Compound  Case  Method  Instantaneous restoring force experienced by Mo at time 137.19 fs [eV/Å]  Instantaneous restoring force experienced by Mo at time 174.59 fs [eV/Å]  Instantaneous restoring force experienced by Mo at time 220.79 fs [eV/Å]
pristine Mo(110) after an uptake of 1.2 H atoms nm⁻²  recoil ejection of Mo from the surface, kick along the outward normal to the Mo atom, which has 10 Mo-Mo and 1 Mo-H bonds to the surface and lies 1.11 Å below the highest atom, 0.84 nm² cell at 0 K, one trajectory after a recoil of 7.981 eV  r²SCAN molecular dynamics  0.91  0.48  0.23